{"compound": "Ca2H3AsO6", "space_group": "P-62m", "method": "SevenNet-0 (machine-learned potential)", "E_form [eV atom⁻¹]": -1.67}
{"compound": "InTe", "space_group": "R3m", "method": "PET-OMAD-S+D3(BJ) (machine-learned potential)", "E_form [eV atom⁻¹]": -0.21, "observed": "InTe (I4/mcm): formation enthalpy = -17.2 kcal/mol (298 K)"}
{"compound": "ordered RuCl1.5Br1.5", "space_group": "Pm", "method": "DFT-LDA", "remark": "doubtful: it includes the strain energy of another functional's geometry", "E_form [eV atom⁻¹]": -0.69}
{"compound": "LuScN2", "space_group": "P4/mmm", "method": "DFT (PBE)", "E_form [eV atom⁻¹]": -1.90}
{"compound": "SnO2", "space_group": "I4/m", "method": "SevenNet-0 (machine-learned potential)", "E_form [eV atom⁻¹]": -1.62, "observed": "SnO2 (tetragonal, P42/mnm): formation enthalpy = -580.7 kJ/mol (298 K)"}
{"compound": "Mg2ZnSe2Te", "space_group": "Immm", "method": "PET-OMat-S (machine-learned potential)", "E_form [eV atom⁻¹]": -0.80}
{"compound": "Nb6HgSn", "space_group": "Pm-3", "method": "DFT (PBEsol)", "remark": "doubtful: it includes the strain energy of another functional's geometry", "E_form [eV atom⁻¹]": -0.05}
{"compound": "IrNi3Si2", "space_group": "P-3m1", "method": "SevenNet-0 (machine-learned potential)", "E_form [eV atom⁻¹]": -0.54}